DFT results

r2SCAN on r2SCAN+rVV10 geometries run on 10-cation-layer free-standing (110) slab of NaCl-type ZnO (Fm-3m), 2×2 supercell, 3 H₂O adsorbed on each surface per 51 Å² cell (remark: not checked against measurements; sensitive to the arrangement of H) finished: absolute electrostatic potential energy difference between the vacuum regions on either side of the slab = 0.00 eV